| compound | case | functional | remark | result |
|---|---|---|---|---|
| the gas-phase ligand exchange InCl3 + SiH2Cl2 → InHCl2 + SiHCl3 | - | ωB97M-V//ωB97X-D3(BJ) | not checked against measurements | ΔH of reaction at 298 K -8.8 kJ mol⁻¹; Gibbs free energy of reaction at 100 °C and 1 bar -10.3 kJ mol⁻¹; Gibbs free energy of reaction at 200 °C and 1 bar -11.3 kJ mol⁻¹; Gibbs free energy of reaction at 300 °C and 1 bar -12.4 kJ mol⁻¹; Gibbs free energy of reaction at 400 °C and 1 bar -13.7 kJ mol⁻¹ |
| gas-phase reaction Hf(CH3O)3Cp + C6H5OH → Hf(OC6H5)(CH3O)2Cp + CH3OH | second reactant: a molecular model of a phenolic hydroxyl; surface modeled: an oxidised carbon mask, or a resist | ωB97M-V//ωB97X-D3(BJ) | not checked against measurements | ΔH of reaction at 298 K -12.3 kJ mol⁻¹; Gibbs free energy of reaction at 100 °C and 1 bar -2.9 kJ mol⁻¹; Gibbs free energy of reaction at 200 °C and 1 bar 0.0 kJ mol⁻¹; Gibbs free energy of reaction at 300 °C and 1 bar 2.9 kJ mol⁻¹; Gibbs free energy of reaction at 400 °C and 1 bar 5.9 kJ mol⁻¹ |
| the gas-phase reaction Zr(iPr)4 → ZrH(iPr)3 + propene | - | CCSD(T)//PBE0-D3(BJ) | not checked against measurements | enthalpy change of the reaction at 298 K 99.7 kJ mol⁻¹ |
| gas-phase reaction CH3C(O)OH + Si(O)(OSiH3)3 → CH2C(O)OH + Si(OH)(OSiH3)3 | second reactant: a molecular model of a non-bridging oxygen, which is an Si-O radical; surface modeled: silica | PBE0-D3(BJ)//ωB97X-D3(BJ) | not checked against measurements | ΔH of reaction at 298 K -96.2 kJ mol⁻¹ |
| bimolecular gas-phase insertion step SiF$_2$ + ZrCl$_4$ → Zr(SiClF$_2$)Cl$_3$ | - | ωB97M-V//ωB97X-D3(BJ) | this method missed its lab check on transition metals' reaction enthalpies; the bond is only partly broken in the product | ΔH of reaction at 298 K -19.0 kJ mol⁻¹; Gibbs free energy of reaction at 100 °C and 1 bar 38.2 kJ mol⁻¹; Gibbs free energy of reaction at 200 °C and 1 bar 54.1 kJ mol⁻¹; Gibbs free energy of reaction at 300 °C and 1 bar 70.0 kJ mol⁻¹; Gibbs free energy of reaction at 400 °C and 1 bar 85.8 kJ mol⁻¹ |
| the gas-phase oxidative addition MoCp(CO)(NO) + H2O → MoHCp(OH)(CO)(NO) | - | r²SCAN-D4//ωB97X-D3(BJ) (ωB97X-V for some structures) | the same calculation in ωB97M-V missed its lab check on transition metals' reaction enthalpies | ΔH of reaction at 298 K -89.0 kJ mol⁻¹ |
| gas-phase abstraction Pt(MeCp)(CH3)3 + H → Pt(MeCp)(CH2)(CH3)2 + H2 | - | PW6B95-D3(BJ)//ωB97X-D3(BJ) | the same calculation in ωB97M-V missed its lab check on transition metals' reaction enthalpies | ΔH of reaction at 298 K -17.7 kJ mol⁻¹ |
| gas-phase reaction H2O + cyclo[OSiH2OSiH2OSiH2] → HOSiH2OSiH2OSiH2OH | second reactant: a molecular model of a siloxane ring of three Si; surface modeled: silica | CCSD(T)//ωB97X-D3(BJ) | not checked against measurements | ΔH of reaction at 298 K -18.4 kJ mol⁻¹ |
| gas-phase reaction Hhfac → hfac + H | Hhfac: hexafluoroacetylacetone (enol), hfac: hexafluoroacetylacetonate | PBE0-D3(BJ) | not checked against measurements | molar reaction enthalpy at 298 K 411.4 kJ mol⁻¹; molar reaction entropy at 298 K, 1 bar 129 J/(mol K) |
| vapor-phase conversion of AlCl3 and SiCl3 into AlCl2 and SiCl4 by an abstraction mechanism | - | r²SCAN-D4//ωB97X-D3(BJ) | - | ΔH of reaction at 298 K 30.8 kJ mol⁻¹ |
| gas-phase abstraction Ti(N(CH3)2)4 + CH3 → Ti(CH3NCH2)(N(CH3)2)3 + CH4 | - | PBE0-D3(BJ)//ωB97X-D3(BJ) | the same calculation in ωB97M-V missed its lab check on transition metals' reaction enthalpies | ΔH of reaction at 298 K -66.8 kJ mol⁻¹ |
| the gas-phase ligand exchange SiH2Cl2 + AlCl3 → SiHCl3 + AlHCl2 | - | ωB97M-V//ωB97X-D3(BJ) | not checked against measurements | ΔH of reaction at 298 K 49.5 kJ mol⁻¹; Gibbs free energy of reaction at 100 °C and 1 bar 48.5 kJ mol⁻¹; Gibbs free energy of reaction at 200 °C and 1 bar 48.1 kJ mol⁻¹; Gibbs free energy of reaction at 300 °C and 1 bar 47.6 kJ mol⁻¹; Gibbs free energy of reaction at 400 °C and 1 bar 47.0 kJ mol⁻¹ |
| gas-phase reaction TiCl3(NMe2) → TiHCl3 + MeN=CH2 | - | ωB97M(2)//PBE0-D3(BJ) | not checked against measurements | enthalpy change of the reaction at 298 K 244.4 kJ mol⁻¹ |
| gas-phase reaction YMe3 + H2O → YMe2(OH) + CH4 | - | PBE0-D3(BJ) | not checked against measurements | enthalpy change of the reaction at 298 K -192.8 kJ mol⁻¹; ΔS of reaction at T = 298 K and p = 1 bar -1 J/(mol K) |
| the gas-phase reaction Zr(NHiPr)(NMe2)3 → Zr(NH2)(NMe2)3 + propene | - | r²SCAN-D4//PBE0-D3(BJ) | not checked against measurements | enthalpy change of the reaction at 298 K 71.7 kJ mol⁻¹ |
| gas-phase reaction O3 → O2 + O | - | optB88-vdW//PBE0-D3(BJ) | not checked against measurements | molar reaction enthalpy at 298 K 153.5 kJ mol⁻¹ |
| the gas-phase reaction Al(CH3)ClI → Al(CH3)Cl + I | - | rev-vdW-DF2//PBE0-D3(BJ) | not checked against measurements | molar reaction enthalpy at 298 K 326.0 kJ mol⁻¹ |
| gas-phase abstraction Ir(MeCp)(chd) + NH2 → Ir(cyclo[C(CH2)CHCHCHCH])(chd) + NH3 | chd: 1,3-cyclohexadiene | r²SCAN-D4//ωB97X-D3(BJ) | the same calculation in ωB97M-V missed its lab check on transition metals' reaction enthalpies | ΔH of reaction at 298 K -68.0 kJ mol⁻¹ |
| gas-phase reaction Cu(hfac)2 → Cu(hfac) + hfac | hfac: hexafluoroacetylacetonate | r²SCAN+rVV10//PBE0-D3(BJ) | not checked against measurements | molar reaction enthalpy at 298 K 351.7 kJ mol⁻¹ |
| gas-phase reaction Ti(NMe2)3(OMe) → TiH(NMe2)3 + HCHO | - | ωB97M(2)//PBE0-D3(BJ) | not checked against measurements | enthalpy change of the reaction at 298 K 243.9 kJ mol⁻¹ |
| gas-phase reaction Co(Me-amd)2 → Co(CH3NC(CH3)N)(Me-amd) + CH3 | Me-amd: N,N'-dimethylacetamidinate | ωB97M(2)//PBE0-D3(BJ) | not checked against measurements; a ground state's spin is unsure | molar reaction enthalpy at 298 K 277.7 kJ mol⁻¹ |
| gas-phase reaction MoI4 → MoI3 + I | - | CCSD(T)//PBE0-D3(BJ) | not checked against measurements | molar reaction enthalpy at 298 K 218.2 kJ mol⁻¹ |
| gas-phase reaction of RhCl(CO) with CH$_4$ giving the oxidative-addition product RhH(CH$_3$)Cl(CO) | - | PBE0-D3(BJ)//ωB97X-D3(BJ) | the same calculation in ωB97M-V missed its lab check on transition metals' reaction enthalpies | ΔH of reaction at 298 K -51.9 kJ mol⁻¹ |
| gas-phase reaction TaBr5 + H2 → TaHBr4 + HBr | - | r²SCAN-D4//PBE0-D3(BJ) | not checked against measurements | enthalpy change of the reaction at 298 K 111.1 kJ mol⁻¹ |